formula	symmetry	system	functional	result
Rb3Ag3Sb2	R-3m	-	PET-MAD-S 1.6 (machine-learned potential)	bulk elastic modulus 18 GPa
TaPt8	I4/mmm	-1.6% uniaxial strain along [100]	PET-OMat-S (machine-learned potential)	volume per atom 15.6 A^3/atom
AuCa2NSr	P4/mmm	-	PET-OMAD-S (machine-learned potential)	volume per atom 23.3 A^3/atom
At2Cs2K2O	I4/mmm	-	DFT-PBEsol	volume per atom 40.7 A^3/atom